Calculations on Zr$_{6}$NbBi (space group No. 38) with PET-OMat-S (machine-learned potential) yield a Debye temperature from elastic constants of 187.3 K.
With HSE, we obtain for the point defect Si$_{\mathrm{Mo}}^{×}$ (14-fold site) in Mo$_{3}$Si$_{4}$ (space group No. 139) (35-atom cell) a D(E) averaged from about 0.4 eV below to about 0.4 eV above E$_{F}$ of 0.200 states/eV per atom.
With r²SCAN, we obtain for Rh5Zn (space group P4/mmm) a lattice parameter a of 2.708 angstrom, a lattice parameter c of 11.16 angstrom, a mass density of 11.77 g/cc, an average distance from each atom to its closest neighbor of 2.663 angstrom and a shortest interatomic distance of 2.650 angstrom.
With WC, we obtain for AgCu (space group No. 166) a D(E) averaged from about 0.2 eV below to about 0.2 eV above E$_{F}$ of 0.289 states/eV per atom and an average Fermi velocity of 12.12 10⁵ m/s.
With r²SCAN, we obtain for KNa$_{2}$SbCl$_{6}$ (space group No. 146) a calculated widest band gap in the vicinity of the Fermi level of 3.971 eV and a calculated HOMO-LUMO gap of 3.971 eV.
With mBEEF, we obtain for a (110)-oriented surface of MgHf$_{2}$Ir$_{3}$ (space group No. 123) (8.9 Å film) (remark: doubtful: it includes the strain energy of another functional's geometry) a surface energy per unit area of 2.0 J/m^2.
Calculations on the point defect V$_{\mathrm{Y}}^{×}$ in Y$_{2}$AgCu$_{4}$Ga$_{3}$ (space group No. 115) (30-atom cell, from the pure elements) with PET-OMat-S (machine-learned potential) yield a ΔE$_{f}$ of 3.5 eV.
Calculations on the point defect V$_{\mathrm{N}}^{×}$ (site 4 of 7) in Ga$_{4}$Al$_{4}$N$_{7}$P (space group No. 8) (32-atom cell, from the pure elements) with PET-OMat-S (machine-learned potential) yield a ΔE$_{f}$ of 3.3 eV.
With HSE03, we obtain for Se substituting for S (next to 1 Sb) in a sheet of SbS2 (1 in 20) (remark: doubtful: the cells may differ in a second way, such as a distortion that only some of them made, so their differences needn't come from the stated change) an electron affinity (EA) of 3.2 eV.
Calculations on Co6Al5Ga3 (space group Pm) with N12 (remark: doubtful: it includes the strain energy of another functional's geometry) yield a ΔH$_{mix}$ relative to Co$_{3}$Ga$_{4}$ (R-3m) and Co$_{3}$Al$_{4}$ (R-3m) of -2.367 meV per atom.
Calculations on zinc titanium nitride (space group No. 33) with DFT-LDA yield a calculated E$_{g}$ of 2.3 eV.
Calculations on the point defect V$_{\mathrm{Ca}}^{×}$ (3-fold site) in Ca$_{2}$BN (space group No. 12) (24-atom cell, from the pure elements) with GGA-PBEsol yield a ΔE$_{f}$ of 2.5 eV.
With r²SCAN, we obtain for Sc$_{3}$CoIn$_{2}$ (space group No. 123) a D(E) averaged from about 0.4 eV below to about 0.4 eV above E$_{F}$ of 0.402 states/eV per atom, a spin polarisation in the vicinity of the Fermi level of 3.91 % and a largest on-site spin moment of 1.584 μB.
Calculations on the (100) surface of Sr2HfS4 (space group Pbam) (18.2 Å film) with r²SCAN yield a surface energy per unit area of 0.9 J/m^2.
Calculations on Cd$_{2}$Zn$_{4}$S$_{2}$Te$_{3}$Se (space group No. 5) with GGA-PBEsol yield a volume of 23 Å³ per atom.
With GW (G₀W₀@PBEsol), we obtain for ordered Si$_{0.5}$Ge$_{2.5}$N$_{4}$ (space group No. 6) a calculated widest band gap in the vicinity of the Fermi level of 4.173 eV and a calculated HOMO-LUMO gap of 4.173 eV.